Simulation summary

the Y-Rh-Ga compound Y4RhGa3 (Pmm2) was studied in r2SCAN, where its volume equals 23.2 Å³ per atom.
Within r2SCAN, the La-Pt-Cu-In compound LaPtCuIn2 (P4/nmm) is found to have a reflectance (450 nm) of 37 %, a reflectance (550 nm) of 57 %, a reflectance (633 nm) of 58 % and a reflectance (650 nm) of 59 %.
CoSbTe (P213) was studied in r2SCAN, where its distance to the next valence band equals 0.22 eV.
Within r2SCAN, BaO6Sr2Te (P21/c) is found to have an electrons per atom (filled shells, O 2p) of 5.2 and a band centre from the valence band top (filled shells, O 2p) of -1.77 eV.